DFT results

compound & space group & system & method & remark & result \\
\hline
Sn6SSeTe4 & P3m1, #156 & lattice fixed to that of Ge6SSeTe4 & r2SCAN+rVV10 & doubtful & DOS within ~0.4 eV of EF 0.175 states/eV per atom \\
CuAu6 & P4/mmm, #123 & - & hybrid DFT (HSE06) & - & lowest ω_opt(Γ) (< 0 if imaginary) 52.32 cm-1 \\
MgCu2SiS4 & Pmn21 & -2.4% biaxial strain in the (010) plane & DFT (r2SCAN) & without LO-TO splitting & ω_max(Γ) 532 cm-1 \\
Pb6CdSe7 & I4/mmm & +1% biaxial strain in the (110) plane, other dimensions held & AM05 & - & calculated band gap 0.66 eV \\
VZr2N3 & C2/m, #12 & - & DFT (LDA) & - & DOS within ~0.4 eV of EF 0.526 states/eV per atom; spin polarization near EF 23.74 %; largest on-site spin moment 1.125 μB \\
Cr3Ge & Pm-3n & -3% biaxial strain in the (111) plane & DFT (r2SCAN) & without LO-TO splitting & ω_max(Γ) 357 cm-1 \\
TiNa3KS4 & P-43m, #215 & - & DFT (PBEsol) & - & volume per atom 31.6 Å^3/atom \\
AlAu2Ag2 & C2/m, #12 & - & HISS & - & calculated band gap 0.00 eV \\
SnSi3 & P-4m2, #115 & external pressure of 1 GPa & DFT (r2SCAN) & without LO-TO splitting & ω_max(Γ) 466 cm-1 \\
LuKSe2 & P-3m1, #164 & - & r2SCAN+D3(BJ) & - & lowest ω_opt(Γ) (< 0 if imaginary) 85.48 cm-1; ε∞ (isotropic average) 5.021; long-wavelength index of refraction (isotropic average) 2.241; Δn (ne − no) -0.289 \\
Zr2Nb2Zn & I4/mmm & - & DFT (r2SCAN) & - & density 7.502 g/cm3; average nearest-neighbor distance 2.868 angstrom; unit-cell parameter a 3.371 angstrom; unit-cell edge length c 16.90 angstrom; average Zn-site bond length (8 nearest neighbors) 2.915 angstrom \\
Hf2N2S & Immm, #71 & - & hybrid DFT (HSE06) & - & unit-cell parameter a 3.490 angstrom; lattice parameter b 4.109 angstrom; unit-cell edge length c 11.42 angstrom; density 8.458 g/cm3; average nearest-neighbor distance 2.217 angstrom \\